We ran GGA-PBEsol on a 4-atom Au cluster on bare RuO2(110) (lowest flat-lying form) (remark: the slab's magnetism may be an artefact) and found that its min. d(Au–Au), intracluster is 2.53 Å, its closest contact with a surface O atom is 2.14 Å, its net Bader charge of the cluster is 0.61 e, its sum of the Hirshfeld spin moments of the cluster atoms is 0.0 μ_B and its adhesion energy of the cluster to the support, without cluster relaxation energy (positive = attractive) is 5.22 eV.